CoLaScO4 (#107) by PBEsol → atomic volume 11 Å3/atom
NaLiNb2O6 (#146) by WC → enthalpy of formation -2.7 eV/atom
TaTi3Si4 (Pmmm), at 1.5 GPa by PBEsol → atomic volume 14 Å3/atom
SrTi2SnO6 (#123), pressurized to 4.5 GPa by AM05 → calculated minimum direct energy gap 1.523 eV